Calculations on the initial uptake of bis(cyclopentadienyl)dihydridomolybdenum after the inhibitor bis(dimethylamino)dimethylsilane (100 Pa; a full layer wherever it stays) on bare TiN(100) versus amorphous SiO2 with 4.1 OH per nm² (precursor at 10 Pa) with transition-state theory on optB88-vdW//r²SCAN+rVV10 (no better than guessing on published processes) (remark: r2SCAN+rVV10 missed its lab check on sticking probabilities; first steps on ideal surfaces, not a film's selectivity; one patch of a glass that a learned potential made; the slab has a lower form; this approach missed its lab check on selectivity; uptake on SiO2 is rough; uptake on TiN(100) may be too low) yield a decimal log of the ratio of uptake rates on TiN(100) and on SiO2 at 150 °C of 4.3, a decimal log of the ratio of uptake rates on TiN(100) and on SiO2 at 250 °C of 3.4 and a decimal log of the ratio of uptake rates on TiN(100) and on SiO2 at 350 °C of 19.8.